{"compound": "amorphous HfO2 with 6.7 OH/nm²", "system": "dimethylbis(methylcyclopentadienyl)hafnium adsorbed on a full inhibitor layer of acetylacetone (enol) (bound by Hacac + OH* → C5H7O2* + H2O; 3.3 per nm²), lateral cell area: 1.19 nm²", "method": "ωB97M-V//r2SCAN+rVV10", "remark": "not checked against measurements; one patch of a glass that a learned potential made", "molecular adsorption energy (negative if bound) [eV]": -0.83}
{"compound": "low-cristobalite SiO2(101) carrying 4.9 single (non-geminal) silanols per nm²", "system": "tetrakis(ethylmethylamido)hafnium adsorbed, lateral cell area: 1.63 nm²", "method": "r2SCAN+rVV10", "remark": "not checked against measurements", "molecular adsorption energy (negative if bound) [eV]": -1.17}
{"compound": "clean Cu(110) surface", "system": "MoCl5 adsorbed, lateral cell area: 1.08 nm²", "method": "rev-vdW-DF2//r2SCAN+rVV10", "remark": "this method missed its lab check on desorption", "molecular adsorption energy (negative if bound) [eV]": -3.84}
{"compound": "clean W(110) surface", "system": "H2O adsorbed on a full inhibitor layer of benzenethiol (bound by PhSH → C6H5S* + ½ H2; 2.0 per nm²), lateral cell area: 1.48 nm²", "method": "r2SCAN+rVV10", "remark": "this method missed its lab check on layers' densities and losses", "molecular adsorption energy (negative if bound) [eV]": -0.35}